At the PBEsol level, triclinic NbZnLaSrO6 (P1) (remark: without LO-TO splitting) shows a highest Γ-point phonon frequency of 756 cm⁻¹.

At the LDA level, Al2SeS (Cm) (remark: doubtful: it includes the strain energy of another functional's geometry) shows an enthalpy of formation of -0.79 eV/atom.